Simulation summary

compound & symmetry & case & functional & remark & electron affinity χ [eV] \\
\hline
SSe5Sn3 & P31m & nanosheet, 2 layers & r2SCAN+rVV10 & doubtful & 5.4 \\